First-principles data

At the r²SCAN level, MnPbSb2O8 [Cmmm] (on the lattice of MnSnSb2O8) shows a magnetic moment of 0.40 μB per atom.